We ran SCAN on Al2STe2 (Imm2) and found that its CBM effective mass is 0.37 m0. We ran TASK on FrRbNaSb (P-3m1) and found that its CBM effective mass is 0.25 m0. When NOClF4 (I4cm) (at 1 GPa) is calculated with rev-vdW-DF2, the CBM effective mass is 2.11 m0. When Ge6SnSe8 (R-3) (+2.4% shear strain between [1-100] and [0001]) is calculated with LAK, the CBM effective mass is 0.63 m0. When AlAsSiS (P3m1) is calculated with HSE06+D3, the CBM effective mass is 0.56 m0. We ran GLLB-SC on Cd5BeS5Se (Cm) and found that its CBM effective mass is 0.19 m0. We ran DFT-PBEsol on ScInPbCl6 (P312) (on the lattice of ScInPbBr6) and found that its CBM effective mass is 2.91 m0. When Pb2Zn5S4Se3 (R3m) is calculated with DFT (r2SCAN), the CBM effective mass is 0.92 m0. We ran DFT-PBEsol on LaLuSc2Se6 (P3m1) (-4.5% uniaxial strain along [1-100], other dimensions held) (remark: doubtful) and found that its CBM effective mass is 0.39 m0. When C4H11NO2 (P2_1/c) is calculated with DFT (LDA), the CBM effective mass is 1.17 m0. When ordered Rb0.4Na0.6Br (C2/m) (+1% uniaxial strain along [001], other dimensions held) is calculated with DFT (r2SCAN) (remark: doubtful: differences from other cells or methods may come from unequal k-meshes, smearings or other settings), the CBM effective mass is 0.37 m0. When BaSrLaRuO6 (F-43m) is calculated with OFR2 (remark: not the ground state), the CBM effective mass is 0.73 m0. We ran DFT (r2SCAN) on ordered Zr0.75Ti0.25O2 (I-42m) and found that its CBM effective mass is 2.76 m0. When LiHg2AlSe4 (I-4) is calculated with DFT-PBEsol, the CBM effective mass is 0.12 m0. We ran DFT (r2SCAN) on a sheet of Pb2SeTe and found that its CBM effective mass is 0.17 m0. We ran DFT-PBEsol on Na2ScBiSe2S2 (P2/m) (remark: doubtful) and found that its CBM effective mass is 0.71 m0. When LaScO2Se (Cmcm) is calculated with DFT-PBEsol, the CBM effective mass is 0.52 m0. We ran AM05 on CaZn2O3 (P3m1) and found that its CBM effective mass is 0.23 m0. When CH4N2O (P-42_1m) (at 3 GPa) is calculated with rVV10, the CBM effective mass is 0.73 m0. We ran DFT-PBEsol on Mg2Ta2O7 (C2/m) (-0.5% uniaxial strain along [100]) and found that its CBM effective mass is 1.72 m0. We ran DFT-PBEsol on Cu2ZnCdGa2S6 (P1) (+2.4% biaxial strain in the (001) plane, other dimensions held) (remark: doubtful: the gap is so narrow that the bands may be inverted) and found that its CBM effective mass is 0.09 m0. When C12H10Cl2HgN2O4 (P-1) is calculated with r2SCAN+D3(BJ), the CBM effective mass is 5.37 m0. We ran HISS on C4H9NO4Se (Pc) (at 3 GPa) and found that its CBM effective mass is 1.70 m0. When NaCuIn2Se4 (Aem2) is calculated with DFT (r2SCAN) (remark: doubtful: the gap is so narrow that the bands may be inverted), the CBM effective mass is 0.10 m0. When ScAl3BN5 (Cm) (on the lattice of GaAl3BN5) is calculated with DFT-PBEsol, the CBM effective mass is 0.54 m0. We ran DFT-PBEsol on MgK2SnS4 (P-42m) (on the lattice of MgAg2SnS4) and found that its CBM effective mass is 0.33 m0. When post-perovskite CaPtO3 is calculated with DFT-PBEsol, the CBM effective mass is 1.03 m0. We ran r2SCAN+D3(BJ) on HfW2Se8 (P-3m1) (remark: doubtful) and found that its CBM effective mass is 0.74 m0. When MgCd2Zn2O5 (P1) (P1 order) is calculated with DFT-PBEsol, the CBM effective mass is 0.11 m0. We ran MS2 on KFeAlH6 (P312) (on the lattice of KOsAlH6) and found that its CBM effective mass is 1.53 m0. We ran DFT-PBEsol on RbKNaSb (P-3m1) and found that its CBM effective mass is 0.11 m0. When Na4ZnAs2 (R-3m) is calculated with DFT (r2SCAN), the CBM effective mass is 0.19 m0.